Calculated properties

We ran WC on HfTa2Mo2C5 in C2/m, No. 12 (+4.5% shear strain between [100] and [010]) and found that its density of states N(E) averaged over approximately E_F ± 0.2 eV is 0.308 states/eV per atom.